Calculated properties

SOGGA gives Co5 Ga6 (Immm) a near-Fermi-level density of states (DOS, window half-width ≈ 0.4 eV) of 0.544 states/eV per atom.
HSE06 gives Ta substituting for Hf in HfZr3Bi4 (Pmmn) (1 in 4) a near-Fermi-level density of states (DOS, window half-width ≈ 0.4 eV) of 0.467 states/eV per atom.
LDA gives VFe2S4 (Pm) a near-Fermi-level density of states (DOS, window half-width ≈ 0.4 eV) of 0.680 states/eV per atom.
WC predicts that Co2 In1 La10 Sn1 (I4/mmm) has a near-Fermi-level density of states (DOS, window half-width ≈ 0.4 eV) of 1.207 states/eV per atom.
r2SCAN-L gives ordered Hf₀.₅Zr₀.₃₇₅Ti₀.₁₂₅ (Pmn2₁) a near-Fermi-level density of states (DOS, window half-width ≈ 0.4 eV) of 1.046 states/eV per atom.
HSE06 predicts that Ca_Mg (7-fold site) in Ba2 Mg6 Sn3 (P31m) (1 in 18) has a near-Fermi-level density of states (DOS, window half-width ≈ 0.4 eV) of 0.304 states/eV per atom.
PBEsol gives Vac_B[0] (site 1 of 2) in B8 Sc1 V3 (P6/mmm) (48-atom cell) a near-Fermi-level density of states (DOS, window half-width ≈ 0.4 eV) of 0.304 states/eV per atom.
r²SCAN predicts that Ni_Fe in L12 FePd₃ (Pm3̄m) (1 in 8) has a near-Fermi-level density of states (DOS, window half-width ≈ 0.4 eV) of 0.788 states/eV per atom, a spin polarization near the Fermi level of -46.54 %, a total spin magnetic moment of the cell of 31.87 μB and a max. atomic spin moment ms of 3.470 μB.
HSE06+D3(BJ) predicts that ordered Zr₀.₅Ti₀.₅Se₂ (P2/m) has a near-Fermi-level density of states (DOS, window half-width ≈ 0.4 eV) of 0.092 states/eV per atom.
HSE12s gives N2 Y3 (R3̄m) a near-Fermi-level density of states (DOS, window half-width ≈ 0.4 eV) of 0.517 states/eV per atom.
r²SCAN predicts that BaPr2ZnO5 (I4/mcm) has a near-Fermi-level density of states (DOS, window half-width ≈ 0.4 eV) of 0.144 states/eV per atom, a spin polarization near the Fermi level of 100 % and a max. atomic spin moment ms of 1.885 μB.
PBEsol gives V_Al[0] (site 2 of 4) in Al4 Pt2 Ta1 Ti1 (Pmm2) (32-atom cell) a near-Fermi-level density of states (DOS, window half-width ≈ 0.4 eV) of 0.706 states/eV per atom.
r2SCAN+rVV10 gives V_S[0] (site 3 of 3) in Ni1 S8 Zr4 (C2/m) (26-atom cell) a near-Fermi-level density of states (DOS, window half-width ≈ 0.4 eV) of 0.401 states/eV per atom.
LDA gives Nᵢ[0] in C6 Ta3 Ti2 V1 (P1̄) (24-atom cell) a near-Fermi-level density of states (DOS, window half-width ≈ 0.4 eV) of 0.344 states/eV per atom.
r2SCAN+SOC gives Nb_Ti in rock-salt TiC (1 in 27) a near-Fermi-level density of states (DOS, window half-width ≈ 0.4 eV) of 0.146 states/eV per atom.
MGGAC predicts that Mn_Si[0] in Al3 Mn1 Si2 Zr3 (P6̄2m) (27-atom cell) has a near-Fermi-level density of states (DOS, window half-width ≈ 0.4 eV) of 0.585 states/eV per atom.
vdW-DF2 predicts that Ga substituting for In in Ag5In (P-62m) (1 in 6) has a near-Fermi-level density of states (DOS, window half-width ≈ 0.4 eV) of 0.278 states/eV per atom.
r²SCAN gives Co3 Cu4 Ni1 (P3m1) a near-Fermi-level density of states (DOS, window half-width ≈ 0.4 eV) of 0.690 states/eV per atom, a spin polarization near the Fermi level of -58.69 % and a max. atomic spin moment ms of 1.950 μB.
GAM predicts that C_B in B1 Co2 Si1 Zr1 (I4mm) (1 in 5) (remark: doubtful: the average over energy may be far from the value at the Fermi level itself, and can even change the other way) has a near-Fermi-level density of states (DOS, window half-width ≈ 0.4 eV) of 0.587 states/eV per atom.
LDA gives Ag1 Bi1 Mg1 (P4/nmm) a near-Fermi-level density of states (DOS, window half-width ≈ 0.4 eV) of 0.259 states/eV per atom.
HSE06 gives Ge_Si (site 2 of 3) in Ni2 Si3 V1 (R3m) (1 in 12) a near-Fermi-level density of states (DOS, window half-width ≈ 0.4 eV) of 0.314 states/eV per atom.
HSE06 predicts that Mo substituting for V in VRuRhZn (F-43m) (1 in 8) has a near-Fermi-level density of states (DOS, window half-width ≈ 0.4 eV) of 0.617 states/eV per atom.
HSE06 gives ZnPbTi4N2 (P-6m2) a near-Fermi-level density of states (DOS, window half-width ≈ 0.4 eV) of 0.450 states/eV per atom.
r²SCAN predicts that Yᵢ[0] in Al3 Rh1 Sn2 Y3 (P31m) (27-atom cell) (remark: doubtful: a label or description may not fit the structure that was computed) has a near-Fermi-level density of states (DOS, window half-width ≈ 0.4 eV) of 0.453 states/eV per atom.
r²SCAN predicts that Ag1 Au1 Ga6 Ti8 (I4/mmm) has a near-Fermi-level density of states (DOS, window half-width ≈ 0.4 eV) of 0.754 states/eV per atom and a ΔH_mix relative to Ti₄AuGa₃ (P4/mmm) and Ti₄AgGa₃ (P4/mmm) of -5.441 meV atom⁻¹.
PBEsol predicts that Pt_Ag in Ag1 Bi1 Cu4 (F4̄3m) (1 in 4) (remark: doubtful) has a near-Fermi-level density of states (DOS, window half-width ≈ 0.4 eV) of 0.294 states/eV per atom.
r²SCAN gives Pd substituting for Ir in IrAl3 (P63/mmc) (25% Pd) a near-Fermi-level density of states (DOS, window half-width ≈ 0.4 eV) of 0.220 states/eV per atom.
PBEsol gives Zrᵢ[0] in Cu2 Ge1 P2 Si1 Zr2 (P4̄m2) (32-atom cell) a near-Fermi-level density of states (DOS, window half-width ≈ 0.4 eV) of 0.288 states/eV per atom.
MS1 gives Au1 Mg2 Y1 (F4̄3m) a near-Fermi-level density of states (DOS, window half-width ≈ 0.4 eV) of 0.494 states/eV per atom.
TM gives RuRhNi2Al4 (P4/mmm) a near-Fermi-level density of states (DOS, window half-width ≈ 0.4 eV) of 0.444 states/eV per atom.
PBEsol gives Hf2 Ni12 P7 (P6̄) a near-Fermi-level density of states (DOS, window half-width ≈ 0.4 eV) of 0.477 states/eV per atom.
r²SCAN gives V_Sc[0] in P2 Ru2 Sc1 (I4/mmm) (25-atom cell) a near-Fermi-level density of states (DOS, window half-width ≈ 0.4 eV) of 0.377 states/eV per atom.